Calculated properties

Zn3Al2S6 in R3, no. 146, (11-23)-oriented surface by r²SCAN => surface energy σ 0.63 J/m^2
β-digallium triselenide by Boltzmann equation in r2SCAN => proportion of κL due to wave-like phonon tunnelling at 300 K (Boltzmann equation, r2SCAN) 2.00 %, lattice thermal conductivity anisotropy κ_max/κ_min at 300 K (r2SCAN) 1.45, lattice thermal conductivity along the least conductive direction at 300 K (r2SCAN) 4.42 W m⁻¹ K⁻¹, mean relative phonon linewidth at 300 K (r2SCAN) 1.0 %, average lattice thermal conductivity at 300 K from the Boltzmann transport equation with r2SCAN 5.26 W m⁻¹ K⁻¹; vs measured: Ga2Se3 (phase not stated): thermal conductivity 0.005 W/(cm K) (298 K, lattice part)
MgAl2Te4 in I-4, no. 82, temperature: 300 by GGA-PBEsol => lattice thermal conductivity κl parallel to c at T = 300 K from Boltzmann transport calculations with the PBEsol functional 3.96 W m⁻¹ K⁻¹
MgHgTe2 in I-42d, no. 122, temperature: 300 by Boltzmann equation in r2SCAN+rVV10 => mean phonon thermal conductivity κph at 300 K calculated using r2SCAN with van der Waals corrections 0.70 W m⁻¹ K⁻¹, κ_lat along the lowest-conductivity axis (T = 300 K, BTE, r²SCAN) 0.64 W m⁻¹ K⁻¹, max/min LTC anisotropy at 300 K (DFT-r2SCAN + BTE) 1.08, mean relative phonon linewidth at 300 K (BTE, r2SCAN) 4.97 %, proportion of κL due to wave-like phonon tunnelling at 300 K (Boltzmann equation, r2SCAN) 12.99 %
PrSmS3 in R-3, no. 148 by r2SCAN+rVV10 => mean atomic volume 27.7 Å^3/atom
CuAlTeS in I212121, no. 24 by at 0 K, r2SCAN => largest clamped electro-optic coefficient 0.61 pm/V, maximum clamped n³r/ε (ε along the applied field) 1.35 pm/V, n³r^S in the optimum orientation 12.3 pm/V
Ta6Nb5 in C2/m by r2SCAN+rVV10 => total magnetic moment per atom 0.00 μB per atom
kawazulite (Bi2Te2Se) by r²SCAN => enthalpy of formation -0.34 eV atom⁻¹; vs measured: formation enthalpy -112 kJ/mol
La4Zn2O in I4/mmm by r²SCAN => ωp,mid/ωp,max (principal values) 0.99, flat-surface solar absorptance 42 %, T_vis (daylight, 10 nm thick film) 23 %, plasmonic quality factor −ε1/ε2 at 633 nm 0.01, reflectivity R(λ = 633 nm) 55 %, difference in reflectivity between polarization directions at a wavelength of 633 nm 2 points
ZnSnSbAs in Cc by r²SCAN => mean atomic volume 28.3 Å^3/atom
Au2HfAl in Fm-3m, no. 225 by r²SCAN => total magnetic moment per atom 0.00 μB per atom
triiron silicide in P4/mmm, no. 123, (102)-oriented surface by r²SCAN => surface energy σ 2.09 J/m^2
potassium trisulfide in Cmc21, no. 36, temperature: 300 by HSE => BTE-calculated κ_latt in the direction of easiest heat flow at 300 K (DFT-HSE06) 0.73 W m⁻¹ K⁻¹, directionally averaged lattice thermal conductivity κL of the isotopically pure crystal at 300 K from the HSE06 phonon BTE 0.67 W m⁻¹ K⁻¹, relative weight of the four-phonon channel in the scattering of phonons that carry heat, from HSE06-based Boltzmann transport at 300 K 17.5 %, thermal-conductivity-weighted median phonon mean free path at 300 K from HSE06 BTE calculations 5.8 nm, lattice contribution to the a-axis thermal conductivity at 300 K (HSE06 + BTE) 0.70 W m⁻¹ K⁻¹, HSE06-BTE κl ∥ b at 300 K 0.73 W m⁻¹ K⁻¹
alpha-ThSi2-type lanthanum digermanide by r²SCAN => mean atomic volume 24.1 Å^3/atom
Y2Pd2In in P4/mbm, no. 127 by r²SCAN => total magnetic moment per atom 0.00 μB per atom
Na5Au10Ga16 in P63/m by r²SCAN => total magnetic moment per atom 0.00 μB per atom
Mn(SeO3)2 in P21/c by r2SCAN+U => incompressibility 41 GPa
CuMg2GaTe4 in I-42m, no. 121 by phonons at Γ and the response to a field (r2SCAN) => static permittivity entered in the AMSET transport calculation 9.6, effective polar phonon frequency in energy units 30 meV
Ti3Zn2Al2 in Cmmm, no. 65, (111)-oriented surface by r²SCAN => E_vac − EF 4.21 eV
Mo2BeB in Amm2, (100) surface by r²SCAN => surface energy σ 3.64 J/m^2
Sr2Ge3 in Cmcm by r²SCAN => total magnetic moment per atom 0.00 μB per atom
Hf2Ni2Si3 in Cmcm, no. 63 by r²SCAN => mean atomic volume 14.3 Å^3/atom
Ca3Ge2O7 in Cmc21, no. 36 by r²SCAN => LTC in the direction of easiest heat flow at 300 K from the phonon Boltzmann equation at the r2SCAN level 5.18 W m⁻¹ K⁻¹
GdInO3 in Pnma by r²SCAN => enthalpy of formation -2.77 eV atom⁻¹